First-principles data

compound & system & theory & remark & net Bader charge on the molecule [e] & bond length of the molecule [Å] & maximum host-atom displacement [Å] & host strain energy [eV] \\
\hline
amorphous SiO$_2$ structure of typical density obtained via bond-switching moves & one CO molecule, at rest in the lowest-energy site of one cell, centered 3.03 Å from the nearest atom of the pristine glass, shortest O–O contact 2.96 Å & r2SCAN+rVV10 & the glass is a bond-switching model & -0.01 & 1.137 & 0.14 & 0.02 \\